a-InGaZnO4:O_i, at a site where it rests at charge 0 as a peroxide ion, with O bonded to Ga at 2.00 Å, Zn at 2.28 Å, and O bonded to Ga at 1.93 Å, Zn at 2.14 Å, In at 2.43 Å; HSE06 (relaxed in HSE06) (remark: a learned potential made the glass; not checked against measurements, and a related check on crystals missed; one site in one model); (0/1-) defect level below the bottom of the conduction band 0.85 eV; (0/1-) defect level above the top of the valence band 1.57 eV
oxygen interstitial defect in amorphous In-Ga-Zn oxide of metal composition In:Ga:Zn = 3:2:1, site where it relaxes to a peroxide ion at charge 0, O bonded to In (2.28, 2.43, 2.49 Å) and its partner O bonded to In (2.14, 2.20, 2.43 Å); DFT-r2SCAN (remark: a learned potential made the glass; not checked against measurements, and a related check on crystals missed; a single hole may be bound too weakly; one site in one model; a lower form of another sort isn't counted; the holes would rather be in the valence band); (1-/2-) defect level below the bottom of the conduction band 1.34 eV; (1-/2-) defect level above the top of the valence band -0.01 eV